Calculated properties

An In atom (bonded to 4 O and 1 H; to 5 O without the defect; 1.84 Å from the defect) at an O vacancy holding two H (charge 0; as two H on metals; the missing O was bonded to 2 In and 1 Zn; nearest metals In at 2.1 Å, In at 2.5 Å, Zn at 2.5 Å, Zn at 2.6 Å and Zn at 3.7 Å) in InGaZnO4 (amorphous, low density, 4.75 g/cm³) was studied in r²SCAN (remark: such values missed their lab check, which had only other elements; a learned potential made the glass), where its QCC C_Q for In-115 equals -272 MHz and its η (EFG) equals 0.37.